When the TaC(001)–In(101) interface is calculated with r²SCAN+rVV10, the work of separation is 1.20 J/m², the work of adhesion (at most twice the metal's surface energy) is 1.03 J/m², the contact angle is 0 degrees and the spacing is 2.73 Å.